Relaxed structures from a DFT study of Be on Ga's site at the Ga core of the perfect 60° dislocation in GaAs (F-43m)

They can include metastable forms and reference structures, such as a clean host or a free molecule. Learned potentials proposed many of the starting structures, and made any amorphous part.

The defect in the dipole's cell (As288BeGa287, charge +1), relaxed in r2SCAN:
576
Lattice="18.9511 -19.7375 -0.8986 22.6495 19.7375 0.508 0 0 16.0337" pbc="T T T"
As 24.846 -0.426 -0.22
As 23.019 -3.704 0.008
Ga 18.338 -2.876 -0.009
Ga 25.33 -2.865 0.016
Ga 23.186 -6.169 0.138
As 16.097 -3.75 0.08
As 20.637 -16.861 0.21
Ga 23.018 -16.024 0.204
As 23.188 -13.557 0.235
Ga 25.553 -12.762 0.25
As 25.609 -10.271 0.229
Ga 20.929 -9.452 0.221
As 20.877 -6.989 0.159
As 27.962 -6.915 0.205
Ga 16.27 -6.193 0.22
As 30.34 -3.425 0.195
Ga 16.097 -16.045 0.268
As 16.27 -13.588 0.329
Ga 18.574 -12.744 0.265
As 18.624 -10.286 0.267
Ga 27.956 -9.432 0.269
Ga 30.303 -5.975 0.272
Ga 14.069 -9.485 0.386
As 14.013 -7.06 0.388
Ga 11.645 -3.013 0.409
As 11.136 -0.64 0.382
As 11.786 -10.296 0.515
Ga 32.878 -2.67 0.515
Ga 9.477 -6.368 0.62
As 7.165 -7.053 0.726
As 9.472 -3.986 0.747
As 40.419 -0.435 0.664
Ga 35.823 0.436 0.714
As 36.438 2.857 0.85
Ga 5.171 -2.855 0.877
As 33.387 -0.241 0.863
Ga 1.187 0.44 1.045
Ga 32.141 3.93 1.035
Ga 34.44 7.033 0.965
As 5.705 -0.438 1.072
Ga 8.13 0.336 1.068
As 8.819 2.747 1.137
As 29.929 3.012 1.15
As 32.135 6.326 1.073
As 11.315 6.007 1.25
Ga 27.572 7.069 1.247
Ga 29.819 10.276 1.166
Ga 11.356 3.457 1.265
Ga 13.652 6.929 1.327
As 13.658 9.45 1.275
As 27.525 9.491 1.261
Ga 16.002 10.278 1.349
Ga 25.333 13.588 1.34
Ga 25.464 3.734 1.422
As 18.406 6.154 1.41
As 25.319 6.183 1.358
Ga 20.714 6.982 1.406
As 20.67 9.445 1.377
Ga 22.975 10.28 1.352
As 23.029 12.739 1.38
As 16.064 12.766 1.356
Ga 18.424 13.562 1.395
As 25.505 16.042 1.421
As 14.446 -0.537 1.544
As 16.255 2.837 1.464
As 23.22 2.858 1.512
Ga 18.56 3.688 1.496
As 18.62 16.026 1.458
Ga 20.991 16.863 1.464
Ga 16.679 0.39 1.668
Ga 23.633 0.416 1.736
As 21.369 -0.438 1.75
As 28.367 -0.316 1.784
As 19.519 -3.713 2.018
Ga 21.8 -2.88 1.982
As 26.609 -3.65 2.06
Ga 14.931 -2.922 2.065
Ga 28.947 -2.739 2.118
Ga 19.522 -16.026 2.219
Ga 22.037 -12.733 2.239
As 22.094 -10.267 2.227
Ga 24.426 -9.449 2.222
As 17.421 -7.013 2.225
As 24.393 -6.973 2.158
Ga 19.702 -6.17 2.155
Ga 26.721 -6.128 2.184
Ga 30.472 0.836 2.238
As 17.187 -16.887 2.258
As 19.707 -13.566 2.263
Ga 15.17 -12.741 2.345
As 29.12 -10.313 2.292
Ga 17.482 -9.463 2.275
As 31.479 -6.878 2.306
As 15.198 -10.302 2.376
Ga 12.872 -6.265 2.408
As 12.747 -3.851 2.394
Ga 10.64 -9.525 2.54
Ga 33.855 -6.105 2.453
As 34.015 -3.624 2.506
As 10.615 -7.125 2.598
Ga 36.445 -2.855 2.566
As 36.954 -0.424 2.684
Ga 39.329 0.414 2.671
Ga 6.077 -6.209 2.753
Ga 8.462 -3.091 2.792
Be 32.668 0.763 2.819
As 6.161 -3.777 2.858
Ga 35.399 3.768 2.862
As 35.531 6.193 2.949
As 2.265 -0.413 3.045
As 33.152 2.944 2.974
As 9.045 -0.723 3.095
Ga 4.643 0.438 3.074
As 5.199 2.865 3.106
Ga 7.649 3.625 3.135
Ga 28.795 3.87 3.139
Ga 31.001 7.103 3.09
As 30.967 9.507 3.148
As 7.759 6.116 3.16
As 28.726 6.286 3.225
Ga 10.139 6.897 3.233
As 12.668 2.71 3.309
As 24.115 9.454 3.349
Ga 12.489 10.33 3.258
Ga 26.397 10.302 3.28
As 26.428 12.74 3.329
Ga 13.146 0.241 3.426
As 26.615 2.904 3.429
Ga 14.989 3.641 3.425
As 14.879 6.126 3.355
As 21.885 6.158 3.416
Ga 17.207 6.97 3.4
Ga 24.167 7.003 3.364
As 17.18 9.448 3.363
Ga 19.509 10.266 3.381
As 19.572 12.733 3.398
Ga 21.9 13.566 3.393
Ga 24.431 16.89 3.439
As 19.771 2.858 3.526
Ga 22.05 3.701 3.499
As 22.097 16.025 3.46
As 17.901 -0.441 3.72
Ga 20.167 0.41 3.714
Ga 27.074 0.48 3.703
As 24.839 -0.43 3.777
As 23.017 -3.705 4.017
Ga 18.338 -2.876 4
Ga 25.328 -2.868 4.019
Ga 23.186 -6.17 4.146
As 16.097 -3.75 4.088
As 20.636 -16.861 4.217
Ga 23.018 -16.024 4.213
As 23.188 -13.557 4.243
As 25.609 -10.271 4.237
Ga 20.929 -9.452 4.228
As 20.876 -6.99 4.168
As 27.964 -6.913 4.211
Ga 16.27 -6.193 4.228
As 30.349 -3.418 4.186
Ga 16.098 -16.043 4.27
As 16.272 -13.587 4.336
Ga 25.554 -12.761 4.258
Ga 18.575 -12.744 4.272
As 18.624 -10.286 4.275
Ga 27.957 -9.431 4.277
Ga 30.306 -5.969 4.276
Ga 14.069 -9.484 4.393
As 14.013 -7.06 4.396
Ga 11.644 -3.014 4.417
As 11.136 -0.64 4.389
As 11.785 -10.294 4.522
Ga 32.9 -2.664 4.492
Ga 9.477 -6.369 4.628
As 33.456 -0.238 4.631
As 7.164 -7.053 4.734
As 40.416 -0.434 4.669
Ga 35.861 0.424 4.696
As 9.471 -3.986 4.755
As 36.444 2.855 4.839
Ga 5.171 -2.855 4.886
Ga 32.159 3.932 4.97
Ga 34.439 7.036 4.967
As 5.705 -0.438 5.08
Ga 8.13 0.336 5.076
Ga 1.186 0.44 5.054
As 8.819 2.747 5.146
As 32.134 6.328 5.067
As 29.906 3.112 5.158
Ga 27.574 7.062 5.243
Ga 29.818 10.275 5.172
Ga 11.356 3.457 5.274
As 11.315 6.007 5.258
Ga 13.652 6.93 5.335
As 13.658 9.45 5.282
As 27.527 9.486 5.266
Ga 25.333 13.589 5.348
Ga 25.463 3.735 5.422
As 18.407 6.154 5.418
As 25.319 6.182 5.364
Ga 20.714 6.982 5.414
As 20.67 9.445 5.386
Ga 16.002 10.279 5.357
Ga 22.975 10.28 5.36
As 23.029 12.739 5.389
As 16.064 12.768 5.362
Ga 18.423 13.563 5.404
As 25.505 16.042 5.429
As 16.255 2.837 5.473
As 23.221 2.858 5.518
Ga 18.56 3.688 5.504
As 18.62 16.027 5.466
Ga 20.99 16.865 5.473
As 14.446 -0.537 5.552
Ga 16.678 0.39 5.677
Ga 23.637 0.418 5.739
As 21.372 -0.437 5.758
As 28.28 -0.361 5.777
As 19.52 -3.712 6.027
Ga 21.801 -2.879 5.99
Ga 30.295 0.886 6.027
As 26.609 -3.655 6.067
Ga 14.931 -2.922 6.074
Ga 28.958 -2.767 6.116
Ga 19.524 -16.025 6.226
Ga 22.038 -12.733 6.247
As 22.094 -10.267 6.235
Ga 24.426 -9.451 6.23
As 17.423 -7.011 6.233
As 24.392 -6.975 6.166
Ga 19.703 -6.169 6.163
Ga 26.721 -6.134 6.19
As 17.188 -16.886 6.263
As 19.707 -13.565 6.27
As 29.12 -10.313 6.3
Ga 17.485 -9.46 6.283
As 31.478 -6.878 6.311
Ga 15.177 -12.733 6.352
As 15.201 -10.297 6.383
Ga 12.873 -6.265 6.416
As 12.747 -3.851 6.402
Ga 10.641 -9.524 6.547
Ga 33.853 -6.103 6.456
As 34.014 -3.617 6.502
As 10.616 -7.125 6.607
Ga 36.446 -2.857 6.576
As 36.959 -0.426 6.688
Ga 39.334 0.416 6.681
Ga 32.598 0.707 6.741
Ga 6.076 -6.209 6.761
Ga 8.461 -3.091 6.8
As 6.16 -3.777 6.866
Ga 35.451 3.779 6.859
As 33.163 3.074 6.98
As 35.538 6.205 6.953
As 9.045 -0.723 7.104
As 2.265 -0.413 7.053
Ga 4.643 0.438 7.082
As 5.199 2.865 7.114
Ga 7.649 3.625 7.144
Ga 31.004 7.1 7.09
Ga 28.773 3.9 7.176
As 7.759 6.116 7.168
As 28.721 6.307 7.24
Ga 10.139 6.896 7.241
As 30.969 9.505 7.154
As 12.668 2.71 7.317
Ga 12.489 10.329 7.265
Ga 26.398 10.301 7.285
As 26.428 12.739 7.336
Ga 13.146 0.241 7.435
As 26.606 2.91 7.439
Ga 14.99 3.641 7.433
As 14.879 6.126 7.364
As 21.886 6.159 7.424
Ga 17.207 6.97 7.408
Ga 24.168 7.003 7.372
As 17.18 9.448 7.371
As 24.115 9.454 7.357
Ga 19.509 10.266 7.389
As 19.572 12.733 7.406
Ga 21.901 13.566 7.401
Ga 24.431 16.89 7.448
As 19.771 2.859 7.534
Ga 22.05 3.701 7.507
As 22.098 16.025 7.468
As 17.902 -0.441 7.728
Ga 20.168 0.411 7.722
Ga 27.06 0.493 7.731
As 24.833 -0.432 7.789
As 23.019 -3.705 8.025
Ga 18.339 -2.876 8.008
Ga 25.33 -2.87 8.027
As 16.098 -3.749 8.097
As 20.637 -16.86 8.225
Ga 23.018 -16.024 8.221
As 25.608 -10.272 8.245
Ga 20.93 -9.452 8.237
As 20.877 -6.989 8.176
As 27.962 -6.917 8.22
Ga 16.271 -6.192 8.236
Ga 23.186 -6.17 8.154
As 30.341 -3.433 8.201
Ga 16.111 -16.04 8.279
As 16.274 -13.584 8.344
As 23.188 -13.557 8.252
Ga 25.553 -12.762 8.266
Ga 18.577 -12.742 8.281
As 18.625 -10.285 8.283
Ga 27.956 -9.435 8.285
Ga 30.305 -5.985 8.286
Ga 14.071 -9.482 8.401
As 14.014 -7.058 8.404
Ga 11.645 -3.013 8.425
As 11.136 -0.64 8.399
As 11.787 -10.292 8.53
Ga 32.883 -2.734 8.506
Ga 9.477 -6.368 8.637
As 7.165 -7.054 8.742
As 40.419 -0.434 8.679
As 33.494 -0.313 8.741
Ga 35.902 0.436 8.706
As 9.472 -3.986 8.764
Ga 5.171 -2.856 8.895
As 36.451 2.864 8.852
Ga 32.143 3.96 9.015
Ga 34.445 7.038 8.976
As 5.704 -0.439 9.09
Ga 8.129 0.335 9.085
Ga 1.188 0.44 9.063
As 32.133 6.349 9.081
As 8.818 2.747 9.154
As 29.903 3.112 9.172
Ga 29.82 10.275 9.179
Ga 11.356 3.457 9.282
As 11.315 6.007 9.266
Ga 13.652 6.929 9.343
Ga 27.568 7.074 9.26
As 13.658 9.45 9.291
As 27.525 9.494 9.276
Ga 25.459 3.737 9.438
As 18.407 6.155 9.427
As 25.318 6.184 9.374
Ga 20.715 6.982 9.424
As 20.671 9.445 9.394
Ga 16.002 10.28 9.364
Ga 22.976 10.28 9.369
As 23.029 12.739 9.398
As 16.062 12.769 9.367
Ga 18.423 13.56 9.412
Ga 25.334 13.587 9.357
As 25.505 16.041 9.439
As 16.256 2.838 9.481
As 23.218 2.858 9.529
Ga 18.561 3.688 9.513
As 18.621 16.025 9.474
Ga 20.992 16.865 9.481
As 14.447 -0.536 9.561
Ga 16.68 0.39 9.685
As 21.37 -0.438 9.767
As 28.278 -0.359 9.794
Ga 23.632 0.418 9.752
As 19.52 -3.712 10.035
Ga 21.802 -2.88 9.999
As 26.609 -3.655 10.078
Ga 14.932 -2.921 10.082
Ga 28.959 -2.771 10.136
Ga 30.273 0.902 10.084
Ga 19.527 -16.024 10.236
As 22.095 -10.267 10.244
Ga 24.426 -9.451 10.239
As 17.423 -7.011 10.241
As 24.392 -6.974 10.175
Ga 19.703 -6.169 10.172
Ga 26.722 -6.135 10.2
As 17.192 -16.885 10.274
As 19.708 -13.565 10.279
Ga 22.039 -12.733 10.256
As 29.119 -10.315 10.309
Ga 17.486 -9.46 10.291
As 31.478 -6.884 10.323
Ga 15.18 -12.732 10.361
As 15.201 -10.296 10.392
Ga 12.874 -6.263 10.425
As 12.748 -3.85 10.411
Ga 33.855 -6.117 10.47
As 34.015 -3.634 10.523
Ga 10.642 -9.523 10.556
As 10.616 -7.124 10.615
Ga 36.448 -2.863 10.585
As 36.963 -0.43 10.704
Ga 39.341 0.417 10.692
Ga 6.078 -6.211 10.77
Ga 8.462 -3.091 10.809
Ga 32.572 0.723 10.803
As 6.161 -3.779 10.874
Ga 35.459 3.785 10.875
As 33.17 3.081 10.997
As 35.54 6.208 10.963
As 9.045 -0.724 11.111
As 2.262 -0.413 11.065
Ga 4.641 0.438 11.092
As 5.198 2.865 11.123
Ga 31.001 7.111 11.108
Ga 7.648 3.624 11.152
Ga 28.772 3.905 11.195
As 7.758 6.115 11.177
As 28.72 6.311 11.25
Ga 10.139 6.895 11.249
As 30.968 9.513 11.165
As 12.668 2.71 11.325
Ga 12.489 10.325 11.274
Ga 26.398 10.302 11.298
As 26.429 12.739 11.346
Ga 13.147 0.242 11.443
Ga 14.99 3.641 11.441
As 14.879 6.127 11.372
As 21.887 6.158 11.434
Ga 17.207 6.972 11.417
Ga 24.168 7.002 11.383
As 17.178 9.451 11.38
As 24.116 9.454 11.366
Ga 19.509 10.266 11.398
As 19.571 12.733 11.416
Ga 21.9 13.566 11.41
As 19.772 2.859 11.544
As 26.606 2.91 11.451
Ga 22.052 3.701 11.519
As 22.096 16.026 11.479
Ga 24.43 16.89 11.456
As 17.903 -0.44 11.737
Ga 20.169 0.411 11.733
As 24.83 -0.432 11.8
Ga 27.057 0.492 11.753
As 23.019 -3.705 12.034
Ga 18.339 -2.876 12.017
Ga 25.33 -2.87 12.04
As 16.098 -3.749 12.105
As 20.635 -16.861 12.236
Ga 23.017 -16.025 12.23
Ga 20.93 -9.451 12.246
As 20.877 -6.989 12.185
As 27.961 -6.917 12.23
Ga 16.271 -6.192 12.245
Ga 23.186 -6.17 12.163
As 30.341 -3.433 12.215
Ga 16.113 -16.041 12.29
As 23.187 -13.558 12.261
Ga 25.553 -12.762 12.275
Ga 18.578 -12.742 12.29
As 18.625 -10.284 12.292
As 25.608 -10.272 12.254
Ga 27.956 -9.435 12.295
Ga 30.304 -5.986 12.297
As 16.274 -13.584 12.354
Ga 14.071 -9.482 12.41
As 14.014 -7.058 12.413
Ga 11.645 -3.013 12.434
As 11.136 -0.64 12.406
As 11.787 -10.292 12.54
Ga 32.882 -2.736 12.524
Ga 9.478 -6.369 12.646
As 40.409 -0.432 12.697
Ga 35.902 0.436 12.722
As 7.165 -7.054 12.752
As 9.472 -3.986 12.772
As 33.497 -0.317 12.776
Ga 5.172 -2.856 12.902
As 36.454 2.863 12.864
Ga 32.142 3.962 13.033
Ga 34.445 7.039 12.988
As 5.706 -0.439 13.097
Ga 8.13 0.335 13.093
Ga 1.182 0.44 13.075
As 32.132 6.351 13.092
As 8.819 2.747 13.162
As 29.904 3.111 13.182
Ga 29.82 10.274 13.194
Ga 11.356 3.457 13.291
As 11.315 6.006 13.275
Ga 27.572 7.068 13.277
As 13.658 9.45 13.301
As 27.526 9.49 13.288
As 18.406 6.154 13.435
As 25.32 6.183 13.385
Ga 13.652 6.929 13.352
Ga 20.714 6.982 13.432
As 20.671 9.445 13.402
Ga 16.001 10.28 13.377
Ga 22.976 10.28 13.377
As 23.03 12.739 13.405
As 16.061 12.77 13.385
Ga 18.422 13.562 13.423
Ga 25.333 13.588 13.365
As 25.506 16.042 13.446
As 16.255 2.837 13.49
As 23.223 2.858 13.54
Ga 18.56 3.688 13.521
Ga 25.466 3.736 13.456
As 18.617 16.027 13.489
Ga 20.988 16.865 13.492
As 14.446 -0.537 13.569
Ga 16.679 0.39 13.693
As 21.374 -0.436 13.778
As 28.281 -0.356 13.808
Ga 23.639 0.418 13.769
As 19.52 -3.712 14.044
Ga 21.802 -2.879 14.008
As 26.609 -3.653 14.088
Ga 14.932 -2.922 14.091
Ga 30.281 0.902 14.102
Ga 19.523 -16.026 14.247
Ga 24.426 -9.45 14.248
As 24.392 -6.974 14.184
Ga 19.703 -6.169 14.18
Ga 26.721 -6.132 14.211
Ga 28.959 -2.767 14.153
As 17.185 -16.887 14.288
As 19.706 -13.566 14.289
Ga 22.037 -12.733 14.265
As 22.094 -10.267 14.253
As 29.12 -10.314 14.318
Ga 17.485 -9.46 14.3
As 17.423 -7.011 14.25
As 31.477 -6.88 14.335
Ga 15.178 -12.733 14.371
As 15.201 -10.296 14.401
Ga 12.873 -6.264 14.434
As 12.747 -3.851 14.419
Ga 33.851 -6.104 14.487
Ga 10.642 -9.524 14.566
As 10.616 -7.125 14.624
As 34.004 -3.616 14.551
Ga 36.438 -2.855 14.597
As 36.933 -0.422 14.736
Ga 39.32 0.417 14.711
Ga 6.077 -6.209 14.779
Ga 8.462 -3.091 14.817
Ga 32.573 0.721 14.842
As 6.161 -3.777 14.883
Ga 35.456 3.781 14.889
As 33.168 3.082 15.01
As 35.539 6.206 14.974
As 9.045 -0.723 15.12
As 2.266 -0.414 15.071
Ga 4.644 0.437 15.099
As 5.199 2.865 15.131
Ga 31.005 7.101 15.127
Ga 7.649 3.625 15.161
Ga 28.797 3.888 15.232
As 7.759 6.115 15.186
As 30.969 9.505 15.177
As 12.668 2.709 15.334
As 28.724 6.299 15.264
Ga 10.139 6.896 15.258
Ga 12.489 10.327 15.284
Ga 26.397 10.303 15.306
Ga 14.989 3.64 15.45
As 14.879 6.126 15.381
As 21.886 6.158 15.442
Ga 17.207 6.97 15.425
Ga 24.168 7.003 15.392
As 17.18 9.447 15.388
As 24.115 9.454 15.375
Ga 19.509 10.265 15.406
As 19.573 12.732 15.423
As 26.428 12.74 15.354
Ga 21.901 13.565 15.418
Ga 13.146 0.241 15.452
As 26.619 2.906 15.463
Ga 22.05 3.701 15.527
As 22.098 16.025 15.485
Ga 24.431 16.889 15.464
As 19.771 2.858 15.551
As 17.901 -0.441 15.745
Ga 20.167 0.41 15.74
Ga 27.086 0.487 15.789
